Relaxed structures from a DFT study of a neutral O atom on As's site in clean GaAs(001)-β2(2×4)

They can include metastable forms and reference structures, such as a clean host or a free molecule. Learned potentials proposed many of the starting structures, and made any amorphous part.

A slab (As87Ga76H24O, net moment 1 μB), relaxed in r2SCAN+rVV10 with the first 56 atoms held:
188
Lattice="15.9741 0 0 0 15.9741 0 0 0 27.5" pbc="T T F"
H 0.833 0 6
H 3.16 0 6
H 7.154 0 6
H 8.82 0 6
H 11.147 0 6
H 15.141 0 6
H 3.16 3.994 6
H 4.827 3.994 6
H 7.154 3.994 6
H 11.147 3.994 6
H 12.814 3.994 6
H 15.141 3.994 6
H 0.833 7.987 6
H 3.16 7.987 6
H 7.154 7.987 6
H 8.82 7.987 6
H 11.147 7.987 6
H 15.141 7.987 6
H 3.16 11.981 6
H 4.827 11.981 6
H 7.154 11.981 6
H 11.147 11.981 6
H 12.814 11.981 6
H 15.141 11.981 6
As 1.997 0 6.994
As 5.99 0 6.994
As 9.984 0 6.994
As 13.977 0 6.994
As 1.997 3.994 6.994
As 5.99 3.994 6.994
As 9.984 3.994 6.994
As 13.977 3.994 6.994
As 1.997 7.987 6.994
As 5.99 7.987 6.994
As 9.984 7.987 6.994
As 13.977 7.987 6.994
As 1.997 11.981 6.994
As 5.99 11.981 6.994
As 9.984 11.981 6.994
As 13.977 11.981 6.994
Ga 1.997 1.997 8.406
Ga 5.99 1.997 8.406
Ga 9.984 1.997 8.406
Ga 13.977 1.997 8.406
Ga 1.997 5.99 8.406
Ga 5.99 5.99 8.406
Ga 9.984 5.99 8.406
Ga 13.977 5.99 8.406
Ga 1.997 9.984 8.406
Ga 5.99 9.984 8.406
Ga 9.984 9.984 8.406
Ga 13.977 9.984 8.406
Ga 1.997 13.977 8.406
Ga 5.99 13.977 8.406
Ga 9.984 13.977 8.406
Ga 13.977 13.977 8.406
As 4.007 1.944 9.823
As 0.019 2.033 9.816
As 8.013 2.013 9.825
As 12 1.959 9.816
As 8.009 5.94 9.806
As 4.011 6.011 9.804
As 4.002 9.93 9.825
As 12.013 9.941 9.819
As 0.01 10.026 9.81
As 8.019 9.994 9.829
As 8.004 13.932 9.803
As 0.022 13.968 9.799
As 4.015 14.007 9.804
As 11.996 14.034 9.798
As 15.957 6.013 9.854
As 12.044 6.079 9.859
Ga 12.035 11.996 11.14
Ga 0.049 0 11.213
Ga 0.088 4.01 11.236
Ga 4.032 3.989 11.185
Ga 12.048 4.004 11.168
Ga 8.108 7.947 11.209
Ga 0.102 12.003 11.212
Ga 4.035 11.981 11.178
Ga 8.105 11.977 11.246
Ga 8.048 15.943 11.206
Ga 8.106 3.988 11.253
Ga 4.037 7.951 11.269
Ga 15.782 8.066 11.291
Ga 4.09 15.946 11.272
Ga 12.086 15.97 11.277
Ga 12.351 8.052 11.353
O 14.081 8.413 12.258
As 14.038 11.952 12.533
As 2.067 4.004 12.634
As 6.053 3.97 12.578
As 10.101 4.002 12.635
As 14.037 3.975 12.583
As 1.944 7.925 12.632
As 10.174 7.921 12.631
As 6.084 7.952 12.646
As 2.07 11.983 12.625
As 6.053 11.955 12.572
As 10.1 11.98 12.624
As 2.057 15.922 12.64
As 10.048 15.919 12.641
As 14.069 15.912 12.683
As 6.084 15.95 12.666
Ga 14.059 9.796 13.687
Ga 2.092 1.987 13.983
Ga 6.064 2.007 14.029
Ga 10.036 1.985 13.984
Ga 14.049 2 14.017
Ga 6.062 5.93 14.025
Ga 2.095 9.956 13.968
Ga 6.066 9.98 14.009
Ga 10.04 9.952 13.966
Ga 6.065 13.914 14.02
Ga 1.98 5.944 14.124
Ga 10.143 5.943 14.127
Ga 14.031 5.906 14.084
Ga 2.005 13.929 14.104
Ga 10.124 13.926 14.104
Ga 14.049 13.865 14.062
As 0.042 9.897 15.218
As 12.095 9.878 15.216
As 0.114 1.996 15.36
As 4.065 2.017 15.422
As 8.063 2.026 15.422
As 12.013 1.979 15.364
As 4.055 5.904 15.43
As 8.068 5.893 15.43
As 4.066 9.991 15.404
As 8.067 10 15.402
As 4.063 13.892 15.427
As 8.067 13.881 15.427
As 12.123 5.883 15.615
As 15.962 5.886 15.596
As 0.001 13.886 15.565
As 12.126 13.89 15.568
Ga 4.051 7.952 16.722
Ga 8.078 7.952 16.711
Ga 4.051 15.941 16.723
Ga 8.078 15.94 16.712
Ga 12.3 0.056 16.815
Ga 15.804 0.062 16.802
Ga 12.303 8.04 16.793
Ga 15.799 8.044 16.779
Ga 12.264 11.747 16.845
Ga 4.114 3.955 16.945
Ga 15.842 11.754 16.855
Ga 4.113 11.932 16.918
Ga 8.019 11.931 16.927
Ga 12.212 3.799 16.986
Ga 15.883 3.809 16.985
Ga 8.015 3.954 16.954
As 6.067 7.949 18.049
As 6.067 15.931 18.05
As 1.955 7.96 18.057
As 10.167 7.961 18.058
As 1.961 15.946 18.066
As 10.163 15.944 18.067
As 2.046 11.899 18.312
As 10.088 11.898 18.317
As 14.056 0.63 18.423
As 2.081 3.932 18.391
As 10.047 3.928 18.4
As 14.056 8.636 18.398
As 14.05 11.152 18.429
As 14.05 3.156 18.499
As 6.062 3.94 18.492
As 6.064 11.921 18.457
Ga 2.658 6.092 19.413
Ga 9.469 6.092 19.416
Ga 2.673 9.804 19.422
Ga 9.453 9.805 19.425
Ga 2.643 14.044 19.376
Ga 9.483 14.042 19.377
Ga 2.687 1.801 19.456
Ga 9.438 1.797 19.463
Ga 6.065 1.718 19.727
Ga 6.065 6.161 19.702
Ga 6.065 9.727 19.708
Ga 6.065 14.123 19.68
As 4.125 1.149 21.238
As 8 1.145 21.244
As 4.114 6.696 21.203
As 8.014 6.696 21.207
As 4.119 9.203 21.217
As 8.008 9.203 21.221
As 4.108 14.615 21.179
As 8.019 14.612 21.183

A slab (As87Ga76H24O, net moment 1 μB), relaxed in r2SCAN+rVV10 with the first 56 atoms held:
188
Lattice="15.9741 0 0 0 15.9741 0 0 0 27.5" pbc="T T F"
H 0.833 0 6
H 3.16 0 6
H 7.154 0 6
H 8.82 0 6
H 11.147 0 6
H 15.141 0 6
H 3.16 3.994 6
H 4.827 3.994 6
H 7.154 3.994 6
H 11.147 3.994 6
H 12.814 3.994 6
H 15.141 3.994 6
H 0.833 7.987 6
H 3.16 7.987 6
H 7.154 7.987 6
H 8.82 7.987 6
H 11.147 7.987 6
H 15.141 7.987 6
H 3.16 11.981 6
H 4.827 11.981 6
H 7.154 11.981 6
H 11.147 11.981 6
H 12.814 11.981 6
H 15.141 11.981 6
As 1.997 0 6.994
As 5.99 0 6.994
As 9.984 0 6.994
As 13.977 0 6.994
As 1.997 3.994 6.994
As 5.99 3.994 6.994
As 9.984 3.994 6.994
As 13.977 3.994 6.994
As 1.997 7.987 6.994
As 5.99 7.987 6.994
As 9.984 7.987 6.994
As 13.977 7.987 6.994
As 1.997 11.981 6.994
As 5.99 11.981 6.994
As 9.984 11.981 6.994
As 13.977 11.981 6.994
Ga 1.997 1.997 8.406
Ga 5.99 1.997 8.406
Ga 9.984 1.997 8.406
Ga 13.977 1.997 8.406
Ga 1.997 5.99 8.406
Ga 5.99 5.99 8.406
Ga 9.984 5.99 8.406
Ga 13.977 5.99 8.406
Ga 1.997 9.984 8.406
Ga 5.99 9.984 8.406
Ga 9.984 9.984 8.406
Ga 13.977 9.984 8.406
Ga 1.997 13.977 8.406
Ga 5.99 13.977 8.406
Ga 9.984 13.977 8.406
Ga 13.977 13.977 8.406
As 4.008 1.953 9.824
As 8.015 2.022 9.821
As 12.002 1.955 9.807
As 4.016 6.037 9.802
As 8.005 5.963 9.799
As 12.005 6.019 9.803
As 4.012 9.944 9.825
As 12.01 9.933 9.824
As 0.025 10.007 9.817
As 8.017 10.013 9.825
As 8.008 13.948 9.804
As 0.025 13.957 9.807
As 4.019 14.021 9.804
As 12.008 14.026 9.813
As 15.962 2.08 9.879
As 15.963 5.912 9.866
Ga 0.067 0.01 11.196
Ga 4.021 4.009 11.166
Ga 8.104 4.007 11.23
Ga 12.106 3.988 11.176
Ga 0.07 7.969 11.194
Ga 8.068 7.972 11.202
Ga 0.123 11.989 11.229
Ga 4.055 11.997 11.176
Ga 8.12 11.996 11.242
Ga 12.064 11.986 11.162
Ga 8.07 15.96 11.205
Ga 12.122 0.011 11.27
Ga 4.11 7.974 11.274
Ga 12.12 7.959 11.267
Ga 4.109 15.96 11.275
Ga 15.926 4.007 11.468
As 6.05 3.994 12.565
As 10.115 4.028 12.592
As 2.081 7.947 12.64
As 10.077 7.948 12.628
As 2.098 12.016 12.632
As 6.073 11.981 12.575
As 10.118 12.015 12.623
As 14.069 12.001 12.575
As 10.081 15.949 12.633
As 2.079 15.951 12.642
As 6.108 -0.002 12.665
As 14.111 0.111 12.679
As 2.08 4.028 12.652
As 14.112 7.853 12.674
As 6.108 7.983 12.665
O 14.561 4.026 12.921
Ga 14.212 2.323 13.882
Ga 2.166 2.016 13.993
Ga 6.111 2.036 14.018
Ga 10.085 2.032 13.952
Ga 14.222 5.687 13.954
Ga 6.11 5.949 14.018
Ga 2.135 9.994 13.97
Ga 6.095 10.016 14.022
Ga 10.064 9.994 13.957
Ga 14.094 9.978 13.982
Ga 6.094 13.942 14.021
Ga 2.074 5.971 14.131
Ga 10.176 5.955 14.085
Ga 2.037 13.968 14.114
Ga 10.161 13.966 14.101
Ga 14.094 13.986 14.055
As 12.135 2.123 15.233
As 0.156 10.024 15.339
As 12.053 10.009 15.318
As 4.13 2.046 15.434
As 0.184 2.074 15.351
As 8.119 2.063 15.403
As 4.128 5.938 15.45
As 8.121 5.92 15.417
As 4.102 10.031 15.421
As 8.101 10.039 15.406
As 4.098 13.926 15.437
As 8.103 13.917 15.421
As 12.241 5.891 15.467
As 0.074 5.928 15.584
As 0.038 13.95 15.582
As 12.171 13.963 15.559
Ga 4.098 0 16.735
Ga 8.123 0.009 16.695
Ga 12.39 0.177 16.709
Ga 4.103 7.991 16.736
Ga 8.129 7.981 16.696
Ga 12.388 8.059 16.717
Ga 15.838 0.136 16.787
Ga 15.85 8.095 16.781
Ga 12.268 3.877 16.931
Ga 8.068 3.989 16.935
Ga 12.272 11.852 16.917
Ga 4.16 11.975 16.936
Ga 8.061 11.975 16.925
Ga -0.001 3.874 16.991
Ga 4.176 3.988 16.95
Ga 15.925 11.853 16.951
As 6.123 0.005 18.049
As 10.244 0.048 17.996
As 6.128 7.989 18.049
As 10.248 7.968 18.005
As 2 0.026 18.074
As 2.005 7.992 18.075
As 10.122 11.968 18.329
As 14.084 0.726 18.391
As 2.147 3.981 18.402
As 10.12 3.982 18.351
As 14.089 8.667 18.38
As 2.116 11.968 18.37
As 14.097 3.245 18.466
As 6.128 3.984 18.487
As 14.086 11.194 18.456
As 6.12 11.971 18.47
Ga 9.565 14.137 19.348
Ga 9.524 1.854 19.412
Ga 2.726 6.136 19.431
Ga 9.541 6.13 19.389
Ga 2.731 9.842 19.438
Ga 9.55 9.824 19.384
Ga 2.712 14.119 19.405
Ga 2.743 1.848 19.46
Ga 6.135 1.775 19.717
Ga 6.135 6.201 19.7
Ga 6.14 9.768 19.706
Ga 6.138 14.182 19.688
As 4.2 1.227 21.236
As 8.092 1.233 21.209
As 4.193 6.731 21.214
As 8.097 6.727 21.19
As 4.197 9.239 21.219
As 8.107 9.233 21.186
As 4.187 14.694 21.193
As 8.115 14.701 21.159

A slab (As87Ga76H24O, net moment 1 μB), relaxed in r2SCAN+rVV10 with the first 56 atoms held:
188
Lattice="15.9741 0 0 0 15.9741 0 0 0 27.5" pbc="T T F"
H 0.833 0 6
H 3.16 0 6
H 7.154 0 6
H 8.82 0 6
H 11.147 0 6
H 15.141 0 6
H 3.16 3.994 6
H 4.827 3.994 6
H 7.154 3.994 6
H 11.147 3.994 6
H 12.814 3.994 6
H 15.141 3.994 6
H 0.833 7.987 6
H 3.16 7.987 6
H 7.154 7.987 6
H 8.82 7.987 6
H 11.147 7.987 6
H 15.141 7.987 6
H 3.16 11.981 6
H 4.827 11.981 6
H 7.154 11.981 6
H 11.147 11.981 6
H 12.814 11.981 6
H 15.141 11.981 6
As 1.997 0 6.994
As 5.99 0 6.994
As 9.984 0 6.994
As 13.977 0 6.994
As 1.997 3.994 6.994
As 5.99 3.994 6.994
As 9.984 3.994 6.994
As 13.977 3.994 6.994
As 1.997 7.987 6.994
As 5.99 7.987 6.994
As 9.984 7.987 6.994
As 13.977 7.987 6.994
As 1.997 11.981 6.994
As 5.99 11.981 6.994
As 9.984 11.981 6.994
As 13.977 11.981 6.994
Ga 1.997 1.997 8.406
Ga 5.99 1.997 8.406
Ga 9.984 1.997 8.406
Ga 13.977 1.997 8.406
Ga 1.997 5.99 8.406
Ga 5.99 5.99 8.406
Ga 9.984 5.99 8.406
Ga 13.977 5.99 8.406
Ga 1.997 9.984 8.406
Ga 5.99 9.984 8.406
Ga 9.984 9.984 8.406
Ga 13.977 9.984 8.406
Ga 1.997 13.977 8.406
Ga 5.99 13.977 8.406
Ga 9.984 13.977 8.406
Ga 13.977 13.977 8.406
As 12.017 1.949 9.823
As 0.005 2.014 9.817
As 4.003 1.97 9.826
As 8.018 2.038 9.826
As 8.008 5.98 9.805
As 4.01 6.054 9.803
As 12.002 9.926 9.817
As 0.019 10.001 9.817
As 4.007 9.956 9.824
As 8.014 10.024 9.824
As 0.022 13.942 9.8
As 4.015 14.034 9.802
As 8.004 13.96 9.803
As 11.997 14.011 9.799
As 15.949 5.921 9.856
As 12.049 5.971 9.869
Ga 8.052 -0.001 11.207
Ga 3.97 4.031 11.173
Ga 8.165 4.028 11.238
Ga 0.034 7.975 11.217
Ga 8.055 7.991 11.213
Ga 0.103 11.983 11.23
Ga 4.037 12.011 11.175
Ga 8.103 12.009 11.243
Ga 12.036 11.981 11.161
Ga 0.045 15.957 11.193
Ga 4.088 0.001 11.273
Ga 12.306 3.917 11.267
Ga 15.795 3.929 11.32
Ga 4.087 7.993 11.278
Ga 12.109 7.968 11.28
Ga 12.093 15.956 11.258
O 14.037 3.581 12.2
As 6.053 4.022 12.546
As 1.942 4.055 12.613
As 10.214 4.051 12.618
As 2.05 7.975 12.642
As 10.062 7.973 12.64
As 2.076 12.035 12.63
As 6.054 12.003 12.573
As 10.095 12.033 12.629
As 14.04 12.046 12.565
As 2.052 15.972 12.634
As 10.056 15.97 12.634
As 6.084 0.021 12.663
As 14.072 0.048 12.658
As 6.086 8.006 12.665
As 14.074 7.994 12.706
Ga 14.049 2.288 13.707
Ga 2.092 2.055 13.965
Ga 6.064 2.068 14.004
Ga 10.035 2.052 13.967
Ga 6.069 5.971 14.014
Ga 2.095 10.022 13.978
Ga 6.066 10.041 14.023
Ga 10.039 10.02 13.977
Ga 14.053 10.082 14.006
Ga 6.066 13.965 14.02
Ga 14.073 5.938 14.079
Ga 1.987 5.996 14.118
Ga 10.152 5.995 14.117
Ga 2.004 13.993 14.105
Ga 10.129 13.99 14.104
Ga 14.054 13.988 14.064
As 0.047 2.178 15.229
As 12.082 2.161 15.229
As 4.066 2.088 15.4
As 8.063 2.097 15.4
As 4.064 5.963 15.418
As 8.076 5.953 15.417
As 0.117 10.089 15.354
As 4.069 10.062 15.416
As 8.066 10.072 15.414
As 12.017 10.071 15.354
As 8.07 13.945 15.425
As 4.064 13.956 15.427
As 0.013 6.022 15.615
As 12.139 6.02 15.598
As 0.004 14.001 15.572
As 12.13 14.005 15.571
Ga 4.052 0.044 16.706
Ga 8.081 0.042 16.694
Ga 12.344 0.223 16.713
Ga 15.767 0.229 16.703
Ga 4.055 8.016 16.718
Ga 8.083 8.015 16.705
Ga 12.317 8.168 16.822
Ga 15.803 8.179 16.819
Ga 12.224 3.927 16.933
Ga 15.89 3.93 16.946
Ga 4.119 4.025 16.927
Ga 8.02 4.025 16.935
Ga 4.119 12.008 16.931
Ga 8.019 12.008 16.938
Ga 12.219 11.915 16.951
Ga 15.893 11.92 16.962
As 6.07 0.046 18.031
As 1.934 0.098 18.012
As 10.196 0.095 18.006
As 6.073 8.019 18.046
As 10.166 8.047 18.062
As 1.972 8.055 18.072
As 14.058 0.769 18.371
As 2.077 4.027 18.36
As 10.067 4.026 18.359
As 14.059 8.767 18.437
As 2.079 12.016 18.366
As 10.064 12.014 18.364
As 14.053 3.284 18.458
As 6.068 4.023 18.47
As 14.053 11.294 18.477
As 6.068 12.006 18.473
Ga 2.681 1.903 19.419
Ga 9.46 1.901 19.416
Ga 2.663 6.175 19.409
Ga 9.478 6.173 19.407
Ga 9.452 9.888 19.443
Ga 2.64 14.192 19.357
Ga 9.498 14.189 19.358
Ga 2.694 9.894 19.45
Ga 6.071 1.818 19.699
Ga 6.071 6.232 19.698
Ga 6.073 9.798 19.709
Ga 6.07 14.227 19.677
As 4.126 1.283 21.206
As 8.017 1.283 21.205
As 4.123 6.756 21.206
As 8.021 6.755 21.205
As 4.142 9.263 21.236
As 8.007 9.262 21.233
As 4.102 14.754 21.158
As 8.037 14.753 21.159
